* ZrTi2VN4 (F222), neutral Ti-on-V antisite, 32-atom cell, from the pure elements: PBEsol E_form -1.7 eV
* hexagonal rubidium nickel tribromide (P63/mmc), neutral nickel vacancy defect (VNi), 30-atom supercell, elemental reference states: WC (remark: not the ground state; doubtful: it includes the strain energy of another functional's geometry) E_form 1.2 eV
* rhombohedral Au2InSn2Sb (R3m), neutral antimony vacancy defect (VSb), 24-atom supercell, elemental reference states: PET-MAD-S 1.6 (machine-learned potential) (remark: doubtful: it relaxed to a cell whose proportions differ from the given one's by over 8%) E_form 0.1 eV
* trigonal ZnBi2O6 (P-31m), neutral oxygen vacancy defect (VO), 27-atom supercell, elemental reference states: PBEsol E_form 0.4 eV
* tetragonal InGa2Te4 (I-4), neutral tellurium vacancy defect (VTe), 35-atom supercell, elemental reference states: r²SCAN (remark: doubtful: this method may have relaxed the cell to another structure than the given one) E_form -0.1 eV
* monoclinic FeAg2ZnO4 (P2/m), neutral antisite iron on the silver sublattice (FeAg) (site 2 of 2), 32-atom supercell, elemental reference states: HSE06 (remark: doubtful: it includes the strain energy of another functional's geometry) E_form -2.1 eV
* orthorhombic CaCuO2 (Cmmm), neutral copper vacancy defect (VCu) (10-fold site), 32-atom supercell, elemental reference states: LDA (remark: doubtful: it includes the strain energy of another functional's geometry) E_form 0.0 eV
* tetragonal In3GaP4 (I-42m), neutral copper interstitial (Cu_i), 32-atom supercell, elemental reference states: PBEsol E_form 1.6 eV
* trigonal Sr3PtGa3Ge2 (P31m), neutral germanium vacancy defect (VGe), 27-atom supercell, elemental reference states: HSE06 (remark: doubtful: it includes the strain energy of another functional's geometry) E_form 0.4 eV
* triclinic SrPt5Sb (P-1), neutral antimony vacancy defect (VSb), 42-atom supercell, elemental reference states: PBEsol E_form 3.2 eV
* monoclinic Rb2CdZn2S4 (C2/m), neutral zinc vacancy defect (VZn), 36-atom supercell, elemental reference states: MACE-MPA-0 (machine-learned potential) E_form 2.2 eV
* trigonal Zr3Co2PdAl3 (P31m), neutral antisite aluminum on the zirconium sublattice (AlZr), 27-atom supercell, elemental reference states: PET-OMAD-S (machine-learned potential) E_form 1.1 eV